Calculated properties

The recoil ejection of MoH from the surface of clean Mo(110) surface after addition of 21.5 H/nm² (kick along the outward normal to the group MoH as a whole with ligands that it shared with its neighbours, which has 10 Mo-Mo, 3 Mo-H and 1 H-Mo bonds to the surface and whose Mo lies 1.17 Å below the highest atom, 0.84 nm² cell at 0 K, one trajectory after a recoil of 10.29 eV) was studied in r2SCAN molecular dynamics, where its PE gain (t = 13.2 fs) equals 1.18 eV, its PE gain (t = 23.99 fs) equals 2.18 eV, its PE gain (t = 36.86 fs) equals 3.14 eV, its PE gain (t = 52.11 fs) equals 4.34 eV, its PE gain (t = 67.51 fs) equals 5.64 eV and its PE gain (t = 87.31 fs) equals 7.36 eV. The recoil ejection of AlBr from the surface of clean Al(110) surface after addition of 4.4 Br/nm² (kick along the outward normal to the group AlBr as a whole with ligands that it shared with its neighbours, which has 7 Al-Al and 1 Br-Al bonds to the surface and whose Al lies 2.40 Å below the highest atom, 0.90 nm² cell at 0 K, one trajectory after a recoil of 2.917 eV) was studied in r2SCAN molecular dynamics, where its PE gain (t = 280.56 fs) equals 2.44 eV.